| Crystal | System | Method | Remark | Isotropic ¹³C hyperfine coupling constant [MHz] | b(¹³C) (where A∥ = a + 2b) [MHz] |
|---|---|---|---|---|---|
| cubic diamond (carbon) | Au on a lattice site, charge +2, spin 1/2, about C3v symmetry, nucleus: C with 4 C at 1.52 to 1.55 Å, 2.25 Å from the atom with the most spin, mean of 3 alike | r²SCAN on HSE06 geometries | in a test radical the isotropic part was over 25% off the all-electron value | 35.4 | 4.98 |